Formula; Symmetry; System; Method; Remark; Highest optical phonon frequency at Γ [cm⁻¹]
YAu; Cmcm; on the lattice of YPd; r²SCAN; without LO-TO splitting; 187
MgZrIrTl; F-43m; -; PET-OMat-S (machine-learned potential); without LO-TO splitting; 266
Ge2As2S5; P-3m1; -; LDA; without LO-TO splitting; 317
Zr2RuSi2; Immm; uniaxially strained by +1% along [001]; r²SCAN; without LO-TO splitting; 434
Ag2Cu3Zn; P4/mmm; -; PET-OMat-S (machine-learned potential); without LO-TO splitting; 204
SrNi2Si; Pmmn; -; PBEsol; without LO-TO splitting; 403
Ti2Mo2S5Se3; P3m1; -; GFN1-xTB (tight binding); "doubtful: it relaxed to a cell whose proportions differ from the given one's by over 8%; without LO-TO splitting"; 382
LaPdSi; P63/mmc; -; PBEsol; without LO-TO splitting; 313